Calculated properties

Within DFT-r2SCAN, CoMgLa in Cmcm, orthorhombic is found to have a Mg quadrupolar coupling constant CQ (absolute value) of 3.05 MHz, a maximum magnesium nuclear quadrupole resonance (NQR) frequency of 0.912 MHz, a principal component of the electric field gradient at the cobalt site of -3.60 ×10²¹ V/m², a (Vxx − Vyy)/Vzz at the Co site of 0.46, a Co quadrupolar coupling constant CQ (absolute value) of 36.6 MHz and a maximum cobalt nuclear quadrupole resonance (NQR) frequency of 7.66 MHz.

Pb2SbAt in R-3m, rhombohedral was studied in r2SCAN+rVV10, where its solar energy absorption of an opaque layer equals 42 %, its T_vis of a 10 nm film equals 11 %, its width of the photon-energy range with hyperbolic dispersion equals 0.00 eV and its ⟨ε2^inter⟩ (800–2500 nm) equals 9.8.